Within GGA-PBEsol, TiSiC2 (R3m) (+2% biaxial strain in the (0001) plane) is found to have a ΔE vs. the undeformed cell of 10.51 meV per atom and a mean in-plane stress (negative in compression) of 7.485 GPa.

hcp Sc (pressure: 3 GPa) was studied in GGA-PBE, where its mean density of states in a window of roughly ±0.2 eV centred on E_F equals 1.917 states/eV per atom, its mean magnitude of the group velocity on the Fermi surface equals 2.381 10⁵ m/s, its direction-averaged Drude plasma frequency equals 3.975 eV, its free-carrier plasma energy in the ab plane equals 3.242 eV, its ħω_p,c equals 5.135 eV and its product of resistivity and electron mean free path, averaged over directions equals 8.634 10⁻¹⁶ Ω m².

La2O2Se (P-3m1) was studied in BLYP, where its orientationally averaged effective hole mass (harmonic average) equals 1.069 mₑ.

intermetallic TiTaCu2 (#123) (same cell size and shape as TiTaRu2) was studied in DFT-LDA, where its magnetic moment per atom equals 0.05 μB/atom.

gallium antimonide (GaSb) (+2% biaxial strain in (001), no Poisson relaxation) was studied in r2SCAN meta-GGA, where its ΔE vs. the undeformed cell equals 8.928 meV per atom and its mean in-plane stress (negative in compression) equals 2.235 GPa.

Within LDA+SOC, MoW2 (I4/mmm) is found to have a mean density of states in a window of roughly ±0.2 eV centred on E_F of 0.504 states/eV per atom and a mean magnitude of the group velocity on the Fermi surface of 7.075 10⁵ m/s.

When CsI (phase not stated) is measured, the band gap is 6.2 eV (Tl-activated, approximate). rock-salt CsI was studied in GW (G₀W₀@PBEsol), where its calculated electronic band gap equals 6.12 eV.

L12 Ni3Ge (pressure: 12 GPa) was studied in GGA-PBEsol (remark: doubtful), where its EPC constant λ equals 0.094 and its electron MFP at room temperature equals 12.70 nm.